At the DFT-PBEsol level, the band of the O-H stretch of weakly hydrogen-bonded OH bonded to Si (the lower in wavenumber of 2 such; 4 modes per cell) at the reacting site after the step O-SiMe3* + BCl3 → O-BCl2* + SiMe3Cl (earlier: SiMe3(NMe2) binds at O-H and loses NMe2 as HNMe2) on α-cristobalite SiO2(101) surface with 4.9 single silanol groups per nm² (1.6 nm² surface cell) (remark: such values missed their lab check in r2SCAN+rVV10; the product may have lower forms) shows a harmonic wavenumber (intensity-weighted mean) of 3584 cm-1.